First-principles data

| Crystal | Symmetry | Method | Result |
|---|---|---|---|
| Pd$_3$AgSb (palladium silver antimonide) | P2$_1$/m, monoclinic | r2SCAN | computed E$_g$ 0.00 eV |
| NaBaVF$_6$ (sodium barium vanadium fluoride) | P312, trigonal | r²SCAN+U shifted to the HSE06 gap | n(0) 1.44; electronic contribution to the dielectric constant 2.07; 589 nm refractive index 1.45; Δn (long-wavelength limit) 0.002; birefringence at a wavelength of 589 nm 0.002; reciprocal dispersive power 78 |
| Ba2Au3Ga4Si | P-4m2 | r2SCAN | reflectivity for light of wavelength 450 nm 52 %; reflectivity for light of wavelength 550 nm 57 %; reflectivity for light of wavelength 633 nm 60 %; reflectivity for light of wavelength 650 nm 60 % |
| RbAgNiF6 | P312 | r²SCAN+U | V/N 17.4 A^3/atom |
| ordered K$_{1.5}$Na$_{0.5}$AgH$_3$ | P$\bar{3}$m1, trigonal | r2SCAN | effective mass of conduction electrons within the a–b plane 0.85 m_0; m$_e$*[001] 0.95 m_0 |
| La$_6$PtS$_5$ (lanthanum platinum sulfide) | C2/m, monoclinic | r²SCAN+rVV10 | mean energy of the filled sulfur 3p states measured from the Fermi level -4.46 eV |
| Sc$_6$GeP$_2$S$_3$ | C2/m, monoclinic | r2SCAN | ρλ along the worst axis 20.8 ×10⁻¹⁶ Ω m² |
| Cs3Mn2Br8 | R-3m | r²SCAN+U+rVV10 | computed energy gap E$_g$ in the insulating spin channel 4.78 eV |
| Na$_2$LiPuBr$_6$ (sodium lithium plutonium bromide) | R3, rhombohedral | HSE06 | computed minimum direct energy gap 3.48 eV |
| Sr$_3$Fe$_2$PdO$_9$ (strontium iron palladium oxide) | P$\bar{3}$m1, trigonal | r²SCAN+U | magnetization M 0.56 μ_B/atom |
| Ba2IrZn | Amm2 | r2SCAN | E$_f$ -0.25 eV per atom |
| LiUSnS$_4$ (lithium uranium tin sulfide) | Imma, orthorhombic | r²SCAN+rVV10 | magnetization M 0.24 μ_B/atom |
| Zr-Sn-Bi compound Zr$_6$SnBi | Pm$\bar{3}$, cubic | r2SCAN | unscreened plasma energy of the conduction electrons 3.73 eV; lowest plasmon energy ħω_pl 17.03 eV; negative of the ratio of the real to the imaginary part of the permittivity at 633 nm 0.18; fraction of incident sunlight absorbed by an opaque specimen 40 %; luminous transmittance of a 10 nm thick film 29 %; absorptive part ε$_2$ of the interband dielectric function averaged from 800 to 2500 nm 40 |
| Ag$_2$PtI$_6$ (silver platinum iodide) | P$\bar{3}$1m, trigonal | r²SCAN+rVV10 | V/N 34.5 A^3/atom |
| Hf-V-Zn compound HfVZn$_4$ | F$\bar{4}$3m, cubic | r2SCAN | G 75.5 GPa; Young modulus 187 GPa; ν 0.24; theoretical density 9.02 g/cc; bulk modulus 121 GPa; universal anisotropy index (5G_V/G$_R$ + K$_V$/K$_R$ − 6) 0.00 |
| Rb3CoF6 | C2/m | r²SCAN+U | Bader volume averaged over Rb sites 25.9 Å³; Bader volume averaged over Co sites 7.2 Å³; Bader volume averaged over F sites 16.2 Å³ |
| Ba-Ga compound Ba$_9$Ga$_4$ | I4/m, tetragonal | r2SCAN | V/N 41.5 A^3/atom |
| Ta$_5$VSb$_2$ (tantalum vanadium antimonide) | P$\bar{4}$m2, tetragonal | r2SCAN | CIELAB lightness 80; redness (a*) -1; CIELAB b* (+ yellow, − blue) 1; metric chroma C*$_{ab}$ 2 |
| NbFeRuSn | F-43m | r2SCAN | N(E$_F$) including spin-orbit coupling 0.33 per eV per atom |
| Ca$_2$BiTaO$_6$ (calcium bismuth tantalum oxide) | P2$_1$/m, monoclinic | r2SCAN | m*$_{DOS}$ (electrons) 0.83 m_0; effective conduction band density of states (300 K) 1.9e+19 per cm³; splitting between the lowest and second-lowest conduction bands 0.10 eV; hole effective mass 0.62 m_0; m*$_{DOS}$,h 0.67 m_0; 300 K effective density of valence-band states N$_V$ 1.4e+19 per cm³ |
| face-centered cubic thorium | - | r2SCAN | shortest Th–Th distance 3.56 Å |
| nickel ditelluride (NiTe$_2$) | P6$_3$mc, hexagonal | r²SCAN+rVV10 | N(E$_F$) including spin-orbit coupling 0.53 per eV per atom |
| Y$_3$InSe$_2$ (yttrium indium selenide) | Immm, orthorhombic | r²SCAN+rVV10 | real relative permittivity (n² − k²) at 633 nm 1.6; ε″(633 nm) 12 |
| Na5Ti2S6 | C2/c | r2SCAN | magnetization M 0.08 μ_B/atom |